Q: What does LDA give for B4 magnesium sulphide?
A: The polycrystalline shear modulus in the Voigt-Reuss-Hill approximation is 16.82 GPa, the modulus of elasticity (Hill average) is 46.09 GPa, the single-crystal elastic constant C11 is 85.54 GPa, the single-crystal elastic constant C12 is 52.70 GPa and the single-crystal elastic constant C13 is 46.77 GPa.

Task: estimate the EAM (force field) result for Ag₉Cu (space group #12).
Answer: polycrystalline shear modulus in the Voigt-Reuss-Hill approximation 30.85 GPa, modulus of elasticity (Hill average) 84.57 GPa, Hill-averaged Poisson ratio 0.370, longitudinal acoustic velocity (polycrystalline average) 3.805 km/s, S-wave velocity of the polycrystalline material 1.726 km/s and elastic Debye temperature θD 227.2 K

Q: What does PET-MAD-S 1.6+D3(BJ) (machine-learned potential) give for Ag₂AlGaS₄ (space group #82)?
A: The polycrystalline shear modulus in the Voigt-Reuss-Hill approximation is 19.45 GPa, the modulus of elasticity (Hill average) is 53.10 GPa, the single-crystal elastic constant C11 is 86.97 GPa, the single-crystal elastic constant C12 is 59.30 GPa, the single-crystal elastic constant C13 is 56.80 GPa and the single-crystal elastic constant C33 is 73.21 GPa.

Task: estimate the PET-OMAD-S (machine-learned potential) result for Ti3GaC2 (space group P63/mmc).
Answer: polycrystalline shear modulus in the Voigt-Reuss-Hill approximation 114.6 GPa, modulus of elasticity (Hill average) 276.5 GPa, single-crystal elastic constant C11 323.3 GPa, single-crystal elastic constant C12 91.21 GPa, single-crystal elastic constant C13 79.92 GPa and single-crystal elastic constant C33 271.6 GPa

Q: What does PBEsol give for KIrSe2 (space group P-3m1) (on the lattice of KIrS2)?
A: The polycrystalline shear modulus in the Voigt-Reuss-Hill approximation is 41.93 GPa, the modulus of elasticity (Hill average) is 111.9 GPa, the single-crystal elastic constant C11 is 175.1 GPa, the single-crystal elastic constant C12 is 103.3 GPa and the single-crystal elastic constant C13 is 81.63 GPa.

Q: What does PET-MAD-S 1.6+D3(BJ) (machine-learned potential) give for Cs₃H₄Pd₂Rb (space group #38)?
A: The polycrystalline shear modulus in the Voigt-Reuss-Hill approximation is 7.04 GPa, the modulus of elasticity (Hill average) is 18.39 GPa, the Hill-averaged Poisson ratio is 0.306, the longitudinal acoustic velocity (polycrystalline average) is 2.321 km/s, the S-wave velocity of the polycrystalline material is 1.227 km/s and the elastic Debye temperature θD is 139.9 K.

Task: estimate the MACE-MPA-0 (machine-learned potential) result for FeLiSe₂ (space group #122) (remark: not the ground state).
Answer: polycrystalline shear modulus in the Voigt-Reuss-Hill approximation 7.79 GPa, modulus of elasticity (Hill average) 21.43 GPa, single-crystal elastic constant C11 36.16 GPa, single-crystal elastic constant C12 27.40 GPa, single-crystal elastic constant C13 25.43 GPa and single-crystal elastic constant C33 31.23 GPa

Task: estimate the MACE-MPA-0 (machine-learned potential) result for Pt₅W (space group #123) (constrained to the CrPt₅ lattice).
Answer: polycrystalline shear modulus in the Voigt-Reuss-Hill approximation 89.04 GPa, modulus of elasticity (Hill average) 244.3 GPa, single-crystal elastic constant C11 462.1 GPa, single-crystal elastic constant C12 227.7 GPa, single-crystal elastic constant C13 266.5 GPa and single-crystal elastic constant C33 409.0 GPa

Q: What does HSE06 give for CdIn₅La (space group #123)?
A: The polycrystalline shear modulus in the Voigt-Reuss-Hill approximation is 19.67 GPa, the modulus of elasticity (Hill average) is 51.85 GPa, the single-crystal elastic constant C11 is 73.21 GPa, the single-crystal elastic constant C12 is 25.57 GPa, the single-crystal elastic constant C13 is 39.60 GPa and the single-crystal elastic constant C44 is 22.26 GPa.

Task: estimate the SevenNet-l3i5 (machine-learned potential) result for Ag₂AlBSe₄ (space group #82).
Answer: polycrystalline shear modulus in the Voigt-Reuss-Hill approximation 16.06 GPa, modulus of elasticity (Hill average) 44.10 GPa, single-crystal elastic constant C11 80.29 GPa, single-crystal elastic constant C12 51.69 GPa, single-crystal elastic constant C13 48.63 GPa and single-crystal elastic constant C33 65.03 GPa

Q: What does PBEsol give for O₆ScY₃ (space group #148)?
A: The polycrystalline shear modulus in the Voigt-Reuss-Hill approximation is 66.37 GPa, the modulus of elasticity (Hill average) is 174.3 GPa, the single-crystal elastic constant C11 is 262.8 GPa, the single-crystal elastic constant C12 is 96.37 GPa and the single-crystal elastic constant C13 is 120.1 GPa.

Task: estimate the MEAM (force field) result for Mn4Fe3Ni (space group P-4m2).
Answer: polycrystalline shear modulus in the Voigt-Reuss-Hill approximation 47.95 GPa, modulus of elasticity (Hill average) 130.2 GPa, single-crystal elastic constant C11 189.8 GPa, single-crystal elastic constant C12 137.0 GPa, single-crystal elastic constant C13 131.5 GPa and single-crystal elastic constant C33 189.4 GPa

Q: What does EAM (force field) give for TiPdPb (space group F-43m)?
A: The polycrystalline shear modulus in the Voigt-Reuss-Hill approximation is 9.62 GPa, the modulus of elasticity (Hill average) is 27.89 GPa, the single-crystal elastic constant C11 is 114.2 GPa, the single-crystal elastic constant C12 is 80.60 GPa, the single-crystal elastic constant C44 is 6.51 GPa and the Hill-averaged Poisson ratio is 0.449.

Task: estimate the PET-MAD-S 1.6 (machine-learned potential) result for AsSc₃Te₅Y₃ (space group #8).
Answer: polycrystalline shear modulus in the Voigt-Reuss-Hill approximation 27.35 GPa, modulus of elasticity (Hill average) 70.92 GPa, Hill-averaged Poisson ratio 0.296, longitudinal acoustic velocity (polycrystalline average) 4.055 km/s, S-wave velocity of the polycrystalline material 2.181 km/s and elastic Debye temperature θD 242.2 K

Q: What does PET-OMat-S (machine-learned potential) give for NpN2 (space group Fm-3m)?
A: The polycrystalline shear modulus in the Voigt-Reuss-Hill approximation is 83.21 GPa, the modulus of elasticity (Hill average) is 222.5 GPa, the single-crystal elastic constant C11 is 421.7 GPa, the single-crystal elastic constant C12 is 131.1 GPa, the single-crystal elastic constant C44 is 56.26 GPa and the Hill-averaged Poisson ratio is 0.337.

Task: estimate the r2SCAN result for Ti6RhPd (space group Pm-3).
Answer: polycrystalline shear modulus in the Voigt-Reuss-Hill approximation 12.87 GPa, modulus of elasticity (Hill average) 37.54 GPa, single-crystal elastic constant C11 191.1 GPa, single-crystal elastic constant C12 132.7 GPa, single-crystal elastic constant C44 6.89 GPa and Hill-averaged Poisson ratio 0.459

Q: What does PET-OMat-S (machine-learned potential) give for Au₉MnNb₂ (space group #123)?
A: The polycrystalline shear modulus in the Voigt-Reuss-Hill approximation is 18.02 GPa, the modulus of elasticity (Hill average) is 51.77 GPa, the single-crystal elastic constant C11 is 149.2 GPa, the single-crystal elastic constant C12 is 128.5 GPa, the single-crystal elastic constant C13 is 126.5 GPa and the single-crystal elastic constant C33 is 152.7 GPa.

Q: What does r2SCAN give for Br₆CsGa (space group #1)?
A: The polycrystalline shear modulus in the Voigt-Reuss-Hill approximation is 2.34 GPa, the modulus of elasticity (Hill average) is 6.12 GPa, the Hill-averaged Poisson ratio is 0.307, the longitudinal acoustic velocity (polycrystalline average) is 1.543 km/s and the S-wave velocity of the polycrystalline material is 0.815 km/s.

Q: What does PET-OMat-S (machine-learned potential) give for AuPd₃Zn (space group #15)?
A: The polycrystalline shear modulus in the Voigt-Reuss-Hill approximation is 34.11 GPa, the modulus of elasticity (Hill average) is 94.91 GPa, the Hill-averaged Poisson ratio is 0.391, the longitudinal acoustic velocity (polycrystalline average) is 3.924 km/s, the S-wave velocity of the polycrystalline material is 1.660 km/s and the elastic Debye temperature θD is 223.6 K.

Q: What does SevenNet-0+D3(BJ) (machine-learned potential) give for La₂S₉ScY₃ (space group #156)?
A: The polycrystalline shear modulus in the Voigt-Reuss-Hill approximation is 14.44 GPa, the modulus of elasticity (Hill average) is 40.52 GPa, the single-crystal elastic constant C11 is 97.88 GPa, the single-crystal elastic constant C12 is 77.08 GPa, the single-crystal elastic constant C13 is 61.29 GPa and the single-crystal elastic constant C33 is 66.18 GPa.

Q: What does PET-OMat-S (machine-learned potential) give for Au7Pt (space group I4/mmm)?
A: The polycrystalline shear modulus in the Voigt-Reuss-Hill approximation is 12.00 GPa, the modulus of elasticity (Hill average) is 35.05 GPa, the single-crystal elastic constant C11 is 163.1 GPa, the single-crystal elastic constant C12 is 133.6 GPa, the single-crystal elastic constant C13 is 148.7 GPa and the single-crystal elastic constant C33 is 154.6 GPa.

Q: What does MACE-MPA-0 (machine-learned potential) give for C₂GaNb₄P (space group #187)?
A: The polycrystalline shear modulus in the Voigt-Reuss-Hill approximation is 102.3 GPa, the modulus of elasticity (Hill average) is 261.2 GPa, the single-crystal elastic constant C11 is 310.2 GPa, the single-crystal elastic constant C12 is 118.6 GPa, the single-crystal elastic constant C13 is 150.9 GPa and the single-crystal elastic constant C33 is 290.0 GPa.

Q: What does SevenNet-0 (machine-learned potential) give for GaNb₆Pb (space group #200)?
A: The polycrystalline shear modulus in the Voigt-Reuss-Hill approximation is 47.97 GPa, the modulus of elasticity (Hill average) is 131.6 GPa, the single-crystal elastic constant C11 is 253.1 GPa, the single-crystal elastic constant C12 is 130.0 GPa, the single-crystal elastic constant C44 is 40.57 GPa and the Hill-averaged Poisson ratio is 0.372.

Q: What does SevenNet-0 (machine-learned potential) give for BiFeSbSc₃Ti₃ (space group #189)?
A: The polycrystalline shear modulus in the Voigt-Reuss-Hill approximation is 25.20 GPa, the modulus of elasticity (Hill average) is 67.53 GPa, the highest Γ-point phonon frequency of the simulation cell is 334.9 1/cm, the relative energy vs. P-6 ordering is 0.736 meV atom⁻¹, the Hill-averaged Poisson ratio is 0.340 and the longitudinal acoustic velocity (polycrystalline average) is 4.129 km/s.